Q: What does r2SCAN+U give for LaVO₄ (P2₁/c, No. 14) (temperature: 600)?
A: The lattice thermal conductivity along c at 600 K by the Boltzmann equation in r2SCAN+U is 1.62 W/(m K).